crystal; case; method; remark; thermodynamic transition level ε(+1/0) relative to the valence band maximum of amorphous Al2O3 [eV]
near-interfacial H_i defect in an a-Al2O3/a-SiO2 stack; z = 2.6 Å into a-Al2O3 (z = 0 at interface 1), nearest bonded atoms 1 O at q = +1 and 2 Al at q = -1; r²SCAN; "one site in one model; a metastable level in HSE06; includes a wider rearrangement of the stack; the H stays a proton, with its electrons on the stack's own atoms; the same calculation in HSE06 missed its lab check"; 4.08